First-principles data

When Pd₅Al₃ [Pbam] is calculated with optB86b-vdW, the density of states within about 0.4 eV of the Fermi energy is 0.335 states/eV per atom.
When a neutral germanium-on-carbon antisite defect (GeC) (site 2 of 3) in Ge₄Si₅C₃ [P3m1] (36-atom cell) is calculated with GFN1-xTB (tight binding), the density of states within about 0.4 eV of the Fermi energy is 0.136 states/eV per atom.
When Hf₅FeSb₂ [C2/c] is calculated with DFT (LDA), the density of states within about 0.4 eV of the Fermi energy is 1.001 states/eV per atom.
When a neutral Bi vacancy in Ca5Si2Bi [Fmmm] (32-atom cell) is calculated with DFT-PBEsol, the density of states within about 0.4 eV of the Fermi energy is 0.417 states/eV per atom.